Calculated properties

Formula & Symmetry & Case & Theory & Remark & Highest-frequency Γ mode without LO–TO splitting [cm⁻¹] \\
\hline
HfRb₂Cl₆ & R3̄, rhombohedral & - & PBEsol & without LO-TO splitting & 329 \\
Cu₂Ge₃S₂Se₃ & R3m, rhombohedral & at 0.5 GPa & r2SCAN & without LO-TO splitting & 244 \\
Ga₂Ti₅ZrN₂ & Amm2, orthorhombic & - & r2SCAN & without LO-TO splitting & 577 \\
AuCaSrSb & F4̄3m, cubic & +1.5% uniaxial strain along [100] & r2SCAN & without LO-TO splitting & 151 \\